[SCAN] AlGa₂As₂Sb [P3m1]: theoretical VBM–CBM gap = 0.00 eV
[DFT (LDA)] Cs4H4TeS3 [Cm]: theoretical VBM–CBM gap = 1.07 eV
[TM] KLiCdO₂ [P3m1]: theoretical VBM–CBM gap = 1.26 eV
[rSCAN] NaMg4Sb3 [P4/mmm], at 2 GPa: theoretical VBM–CBM gap = 0.44 eV
[evGW@r2SCAN] Ba₃Mg₂Cu₂P₄ [P3̄m1]: theoretical VBM–CBM gap = 0.64 eV
[M06-SX] YScO4 [Cm], at 3 GPa: theoretical VBM–CBM gap = 5.92 eV
[DFT-HSE06] Nb₂MoO₈ [P1], +2.4% biaxial strain in the (001) plane, other dimensions held: theoretical VBM–CBM gap = 3.48 eV
[DFT-r2SCAN] InGa₅Al₂P₈ [R3m], on the lattice of InGa5Al2As8: theoretical VBM–CBM gap = 1.06 eV
[DD-r2SCANH+SOC] NiS6F2 [C2/m]: theoretical VBM–CBM gap = 2.98 eV
[HSE06+D3(BJ)] Ca₂IrNi [R3m]: theoretical VBM–CBM gap = 0.00 eV
[DFT-HSE06] GeS [P4/nmm]: theoretical VBM–CBM gap = 1.01 eV [experiment: GeS (orthorhombic, Pnma): band gap 1.65 eV (direct)]
[DFT (LDA)] galena (PbS) [Fm-3m] (remark: doubtful: the gap is so narrow that the bands may be crossed or inverted): theoretical VBM–CBM gap = 0.03 eV [experiment: band gap 0.42 eV (NaCl type, 300 K, direct)]
[DFT-HSE06] AgLaPt [P4/nmm], on the lattice of MgLaPt: theoretical VBM–CBM gap = 0.00 eV
[HSE03+SOC] Hf₂TiN₂ [R3̄m], +2.25% shear strain between [0001] and [1-100]: theoretical VBM–CBM gap = 0.00 eV
[HSE12s+SOC] YTiAl [P4/nmm]: theoretical VBM–CBM gap = 0.00 eV
[SCAN0] ZnIr₂S₄ [Fd3̄m], on the lattice of ZnIr2Se4: theoretical VBM–CBM gap = 2.83 eV